Relaxed structures from a DFT study of an O vacancy near the interface of amorphous SiO2 on β-Ga2O3(-201)

They can include metastable forms and reference structures, such as a clean host or a free molecule. Learned potentials proposed many of the starting structures, and made any amorphous part.

A reaction's end (Ga60H2O156Si33), relaxed in r2SCAN:
251
Lattice="10.5862 0 0 0.3246 10.5813 0 0 0 27.0751" pbc="T T T"
Ga 4.129 6.862 0.276
Ga 8.033 0.586 0.415
Ga 10.305 2.865 0.65
Ga 1.781 4.768 0.663
O 3.544 5.175 0.792
O 9.825 1.082 0.867
O 5.863 7.175 0.883
O 8.096 9.382 0.922
O 1.479 3.02 1.089
O 8.955 6.476 1.061
O 2.119 0.276 1.239
Ga 6.414 8.834 1.331
O 10.772 8.848 1.284
O 6.99 1.638 1.45
O 3.098 7.989 1.423
O 4.168 2.379 1.48
O 6.342 4.464 1.454
O 5.184 10.116 1.533
O 9.124 3.827 1.606
O 0.876 5.972 1.693
Ga 4.597 4.101 2.196
Ga 0.207 0.061 2.296
Ga 7.487 3.238 2.338
Ga 6.643 6.098 2.304
Ga 9.071 8.464 2.314
Ga 5.361 1.215 2.364
Ga 2.523 2.099 2.397
Ga 1.526 7.538 2.434
Ga 3.578 9.605 2.437
Ga 9.739 5.446 2.54
O 7.241 7.986 2.989
O 0.847 1.526 3.308
O 1.754 9.31 3.346
O 9.58 10.049 3.297
O 3.025 3.69 3.381
O 5.124 5.686 3.362
O 10.078 7.271 3.43
O 3.547 0.753 3.47
O 5.832 2.877 3.474
O 7.994 5.288 3.455
O 6.42 0.093 3.663
O 8.583 2.273 3.689
O 0.183 4.378 3.746
O 4.59 8.547 3.703
O 2.366 6.54 3.804
Ga 8.086 0.602 4.198
Ga 10.287 2.677 4.207
Ga 1.897 4.819 4.236
Ga 4.1 6.869 4.262
Ga 6.252 9.036 4.281
Ga 1.62 9.425 5.241
Ga 3.494 0.943 5.315
Ga 5.669 3.082 5.281
Ga 7.841 5.225 5.299
Ga 10.005 7.325 5.299
O 5.173 1.411 5.902
O 7.354 3.556 5.89
O 9.529 5.655 5.902
O 1.098 7.777 5.869
O 3.294 9.85 5.868
O 0.142 0.047 6.028
O 6.662 6.425 6.036
O 8.805 8.525 6.016
O 7.965 0.72 6.079
O 2.342 2.153 6.085
O 10.173 2.813 6.08
O 4.514 4.264 6.085
O 1.756 4.919 6.101
O 3.929 7.036 6.109
O 6.094 9.173 6.108
Ga 6.181 0.37 7.148
Ga 0.793 1.567 7.091
Ga 8.386 2.465 7.087
Ga 2.976 3.679 7.124
Ga 10.59 4.551 7.1
Ga 5.13 5.798 7.107
Ga 2.165 6.675 7.084
Ga 7.283 7.935 7.123
Ga 4.32 8.812 7.131
Ga 9.48 10.05 7.056
O 9.601 1.226 8.09
O 3.36 5.428 8.119
O 0.62 6.087 8.125
O 5.535 7.556 8.104
O 2.773 8.208 8.116
O 7.696 9.7 8.117
O 6.865 1.882 8.211
O 1.19 3.322 8.152
O 9.042 3.953 8.173
O 4.949 10.362 8.159
O 6.18 4.725 8.332
O 8.337 6.84 8.314
O 10.508 8.973 8.269
O 1.808 0.512 8.357
O 4.005 2.626 8.392
Ga 10.04 7.294 8.838
Ga 7.867 5.159 8.894
Ga 1.617 9.405 8.875
Ga 3.48 0.965 9.014
Ga 5.68 3.075 8.989
Ga 9.479 1.349 9.926
Ga 1.04 3.456 10.019
Ga 3.207 5.58 9.972
Ga 5.369 7.687 9.962
Ga 7.508 9.877 9.987
O 7.075 8.148 10.437
O 9.241 10.275 10.427
O 4.917 5.983 10.457
O 0.547 1.789 10.586
O 2.724 3.916 10.577
O 2.095 6.826 10.717
O 9.93 7.353 10.691
O 4.275 8.932 10.689
O 1.433 9.477 10.709
O 7.749 5.217 10.762
O 6.049 0.408 10.926
O 3.352 1.197 10.862
O 5.646 3.217 10.871
O 10.462 4.614 10.902
O 8.424 2.301 11.207
Ga 8.099 7.074 11.596
Ga 10.335 9.198 11.612
Ga 0.605 6.206 11.713
Ga 5.838 4.96 11.795
Ga 2.772 8.366 11.774
Ga 1.608 0.733 11.941
Ga 8.882 4.156 11.943
Ga 4.773 10.387 11.944
Ga 6.582 1.908 12.011
Ga 3.62 2.911 11.976
O 8.767 8.681 12.484
O 6.507 6.49 12.611
O 10.499 0.187 12.657
O 3.064 10.028 12.708
O 4.328 4.46 12.844
O 0.871 7.918 12.833
Ga 9.236 1.423 12.902
O 2.05 2.354 12.926
O 9.144 6.002 12.888
O 4.867 1.694 12.967
O 1.605 5.194 12.966
O 3.779 7.275 12.961
O 7.183 3.683 13.077
O 5.812 9.396 13.234
O 7.583 0.768 13.317
O 9.808 3.108 13.274
Ga 7.605 9.52 13.588
Ga 0.941 3.612 13.693
Ga 3.251 5.713 13.737
Ga 5.509 7.624 13.711
H 4.769 1.903 13.949
Si 8.607 6.597 14.394
O 7.499 7.817 14.529
Si 0.728 7.939 14.475
Si 7.199 3.932 14.759
O 9.924 7.312 15.009
O 0.935 9.452 14.973
H 5.882 4.376 15.144
O 8.163 5.213 15.112
O 1.806 6.888 15.082
O 0.565 4.356 15.305
O 4.844 7.078 15.319
O 7.645 2.531 15.491
O 9.099 0.265 15.643
O 4.473 2.654 15.586
O 3.093 4.998 15.609
Si 1.496 5.482 15.934
Si 10.901 10.333 16.178
Si 7.969 1.216 16.386
Si 3.783 3.687 16.507
O 0.844 1.071 16.565
Si 4.769 7.866 16.701
O 3.797 9.192 16.741
O 6.718 0.278 16.834
O 2.302 3.285 17.111
O 6.278 8.376 17.078
O 0.888 5.976 17.323
O 10.843 9.294 17.409
Si 1.764 1.882 17.646
O 8.712 1.661 17.75
O 4.532 4.385 17.819
O 3.074 1.005 17.943
O 4.127 6.952 17.891
Si 6.62 9.7 17.934
Si 3.699 10.028 18.139
O 7.92 4.092 18.174
Si 4.781 5.723 18.713
Si 10.688 6.153 18.723
O 9.064 6.341 18.699
O 6.362 6.098 18.775
O 5.224 10.002 18.753
Si 8.179 2.671 18.879
Si 0.838 9.067 18.911
O 0.99 2.209 19.019
O 7.854 9.437 18.963
O 2.408 9.468 18.988
Si 7.778 5.428 19.087
O 0.692 7.517 19.358
O 6.786 2.143 19.524
O 0.431 4.815 19.551
O 10.399 9.972 19.806
O 9.313 2.811 20.018
Si 0.274 3.271 19.998
O 4.201 5.713 20.246
Si 8.838 9.723 20.227
O 7.741 4.975 20.645
O 7.917 0.395 21.035
Si 6.747 1.498 21.022
O 5.3 0.829 21.29
O 8.917 8.52 21.318
O 0.848 3.23 21.488
O 3.13 10.211 21.662
O 3.219 2.261 21.886
Si 4.28 5.511 21.874
O 7.184 2.67 22.047
Si 7.17 4.293 22.006
Si 3.888 0.817 22.073
O 5.602 4.637 22.179
Si 2.15 3.343 22.425
O 2.912 4.763 22.35
O 0.727 8.765 22.512
O 4.429 6.827 22.825
Si 9.671 8.633 22.755
Si 2.004 9.746 22.789
O 8.134 4.862 23.169
O 1.066 0.574 23.277
O 9.167 9.992 23.51
O 9.209 7.309 23.57
O 4.208 0.633 23.657
O 1.571 3.029 23.927
O 2.906 9.164 23.996
Si 8.167 6.172 24.119
O 6.644 6.64 24.248
Si 5.142 7.218 24.262
O 5.443 8.827 24.33
Si 0.899 1.65 24.454
Si 4.271 9.891 24.541
O 9.895 1.591 24.787
Si 8.968 0.223 24.904
O 4.241 6.824 25.537
O 8.644 5.738 25.592
O 7.663 0.678 25.708
O 1.629 1.258 25.853
O 9.978 9.693 25.891
O 4.081 10.333 26.094
O 10.74 7.186 26.291
O 1.832 9.222 26.399
Si 2.275 0.03 26.69
O 10.696 4.607 26.709
Si 9.727 5.984 26.745
Si 0.353 8.721 26.701

A reaction's end (Ga60H2O156Si33), relaxed in r2SCAN:
251
Lattice="10.5862 0 0 0.3246 10.5813 0 0 0 27.0751" pbc="T T T"
Ga 4.107 6.865 0.314
Ga 8.013 0.587 0.425
Ga 10.282 2.869 0.668
Ga 1.765 4.765 0.682
O 3.526 5.172 0.802
O 9.803 1.086 0.875
O 5.845 7.175 0.902
O 8.073 9.38 0.915
O 1.456 3.018 1.101
O 8.947 6.498 1.077
O 2.099 0.28 1.253
Ga 6.394 8.836 1.349
O 10.758 8.86 1.286
O 6.959 1.638 1.448
O 3.067 7.99 1.441
O 4.141 2.374 1.486
O 6.316 4.463 1.462
O 5.155 10.112 1.541
O 9.091 3.838 1.603
O 0.85 5.974 1.698
Ga 4.575 4.093 2.209
Ga 0.177 0.06 2.311
Ga 7.46 3.236 2.344
Ga 6.614 6.096 2.321
Ga 9.049 8.456 2.307
Ga 5.335 1.211 2.372
Ga 2.498 2.094 2.408
Ga 1.494 7.537 2.456
Ga 3.552 9.603 2.457
Ga 9.713 5.447 2.555
O 7.222 7.986 2.996
O 0.819 1.523 3.318
O 9.547 10.045 3.297
O 3 3.685 3.388
O 5.095 5.681 3.371
O 10.06 7.273 3.433
O 1.723 9.31 3.358
O 3.518 0.748 3.478
O 5.804 2.873 3.479
O 7.968 5.288 3.462
O 6.394 0.087 3.663
O 8.557 2.265 3.684
O 0.158 4.368 3.744
O 4.569 8.538 3.707
O 2.341 6.531 3.81
Ga 8.058 0.597 4.209
Ga 10.256 2.671 4.22
Ga 1.87 4.811 4.244
Ga 4.072 6.864 4.273
Ga 6.229 9.032 4.29
Ga 3.448 0.938 5.324
Ga 5.63 3.074 5.29
Ga 7.803 5.214 5.309
Ga 9.965 7.326 5.303
Ga 1.575 9.424 5.255
O 5.131 1.401 5.898
O 7.317 3.544 5.893
O 9.493 5.651 5.892
O 1.06 7.771 5.869
O 3.253 9.841 5.867
O 0.089 0.046 6.032
O 6.617 6.414 6.032
O 8.761 8.524 6.009
O 7.919 0.717 6.088
O 2.293 2.147 6.087
O 10.126 2.807 6.086
O 4.472 4.26 6.083
O 1.715 4.912 6.103
O 3.887 7.03 6.115
O 6.055 9.163 6.112
Ga 0.734 1.567 7.104
Ga 8.335 2.459 7.116
Ga 2.93 3.675 7.123
Ga 10.542 4.546 7.097
Ga 5.088 5.786 7.114
Ga 2.123 6.668 7.088
Ga 7.242 7.922 7.116
Ga 4.276 8.8 7.132
Ga 9.432 10.051 7.071
Ga 6.136 0.366 7.154
O 9.543 1.223 8.12
O 1.14 3.313 8.145
O 3.314 5.423 8.122
O 0.577 6.075 8.12
O 5.49 7.538 8.103
O 2.723 8.204 8.116
O 7.657 9.68 8.112
O 4.903 10.351 8.144
O 6.795 1.882 8.21
O 8.995 3.962 8.166
O 1.759 0.503 8.344
O 6.136 4.715 8.342
O 8.293 6.828 8.305
O 10.463 8.96 8.264
O 3.959 2.627 8.386
Ga 9.996 7.28 8.831
Ga 7.821 5.153 8.914
Ga 1.565 9.402 8.872
Ga 3.433 0.959 8.979
Ga 5.624 3.078 9.015
Ga 9.394 1.357 9.986
Ga 0.972 3.434 10.006
Ga 3.135 5.574 9.978
Ga 5.315 7.64 9.958
Ga 7.498 9.807 9.977
O 7.016 8.098 10.443
O 9.207 10.257 10.436
O 4.857 5.942 10.469
O 0.49 1.77 10.589
O 2.652 3.905 10.565
O 4.209 8.899 10.645
O 2.005 6.806 10.705
O 9.872 7.335 10.676
O 1.381 9.496 10.707
O 3.319 1.172 10.821
O 7.692 5.218 10.774
O 6.032 0.348 10.888
O 5.523 3.2 10.914
O 10.386 4.565 10.904
O 8.236 2.402 11.032
Ga 8.047 7.016 11.597
Ga 10.29 9.188 11.632
Ga 0.495 6.193 11.715
Ga 2.701 8.341 11.763
Ga 1.56 0.697 11.891
Ga 6.619 1.844 11.916
Ga 3.592 2.91 11.926
Ga 8.796 4.056 11.89
Ga 5.703 4.955 11.885
Ga 4.729 10.342 11.858
O 8.706 8.651 12.444
O 10.467 0.163 12.694
O 6.464 6.466 12.656
O 3.039 10.009 12.679
O 0.848 7.931 12.809
O 4.88 1.6 12.87
O 2.049 2.293 12.89
O 4.175 4.455 12.908
O 9.136 5.988 12.885
O 3.766 7.212 12.853
O 1.458 5.17 12.966
O 7.095 3.726 13.126
O 9.725 2.999 13.248
O 5.748 9.368 13.222
O 7.542 0.72 13.344
Ga 9.279 1.246 13.465
Ga 0.883 3.541 13.564
Ga 7.539 9.449 13.555
Ga 5.404 7.599 13.671
H 4.849 1.545 13.832
Ga 3.027 5.811 13.81
Si 8.68 6.62 14.398
Si 0.867 7.871 14.484
O 7.564 7.823 14.559
Si 7.191 3.998 14.769
O 2.046 6.942 14.973
O 10.033 7.263 15.002
O 0.983 9.436 14.983
O 8.166 5.243 15.124
O 0.667 3.93 15.307
O 4.834 7.161 15.344
O 5.752 4.378 15.394
O 9.281 0.518 15.521
O 7.649 2.579 15.473
O 3.175 4.811 15.679
Si 0.438 10.373 16.152
Si 8.076 1.324 16.386
H 4.372 2.632 16.428
Si 4.518 4.084 16.394
Si 1.628 4.602 16.361
O 0.978 1.069 16.638
Si 4.799 8.015 16.676
O 3.867 9.373 16.695
O 6.873 0.337 16.831
O 6.329 8.496 17.018
O 0.883 5.764 17.207
O 2.084 3.439 17.4
O 10.765 9.396 17.398
O 8.812 1.805 17.731
Si 1.766 1.925 17.794
O 4.708 4.649 17.909
Si 6.697 9.767 17.927
O 3.169 1.165 17.993
O 4.218 7.186 17.966
Si 3.759 10.161 18.12
O 7.841 4.175 18.219
Si 0.21 6.096 18.644
O 9.177 6.325 18.724
O 5.294 10.111 18.722
Si 4.899 5.996 18.814
Si 0.872 9.088 18.845
Si 8.197 2.754 18.889
O 6.485 6.347 18.89
O 2.422 9.591 18.894
O 7.904 9.464 18.969
Si 7.836 5.519 19.143
O 0.992 2.087 19.2
O 0.844 7.498 19.156
O 6.832 2.127 19.498
O 0.551 4.799 19.55
O 10.449 9.909 19.83
O 9.323 2.914 20.027
Si 0.309 3.282 20.064
Si 8.879 9.724 20.248
O 4.265 5.898 20.308
O 7.774 5.035 20.686
O 7.963 0.418 21.034
Si 6.78 1.512 21.014
O 5.324 0.861 21.288
O 8.928 8.527 21.342
O 0.841 3.285 21.568
O 3.15 10.24 21.661
O 3.231 2.292 21.89
Si 4.308 5.579 21.92
O 7.201 2.705 22.02
Si 7.188 4.328 22.028
Si 3.909 0.847 22.077
O 5.619 4.677 22.189
O 2.942 4.798 22.345
Si 2.179 3.378 22.461
O 0.744 8.792 22.529
Si 9.689 8.649 22.781
Si 2.022 9.78 22.797
O 4.442 6.873 22.887
O 8.138 4.877 23.207
O 1.091 0.613 23.276
O 9.177 10.013 23.517
O 9.229 7.322 23.591
O 4.236 0.661 23.657
O 1.62 3.053 23.967
O 2.929 9.203 24.001
Si 8.179 6.194 24.151
O 6.661 6.677 24.273
Si 5.161 7.259 24.32
O 5.463 8.867 24.383
Si 0.914 1.676 24.468
Si 4.287 9.932 24.561
O 9.905 1.616 24.776
Si 8.982 0.246 24.914
O 8.646 5.756 25.62
O 4.249 6.854 25.575
O 7.673 0.699 25.711
O 1.617 1.269 25.872
O 9.995 9.71 25.889
O 4.079 10.382 26.106
O 10.742 7.198 26.301
O 1.841 9.229 26.404
Si 2.269 0.045 26.708
O 10.687 4.613 26.72
Si 0.359 8.733 26.709
Si 9.732 5.998 26.771
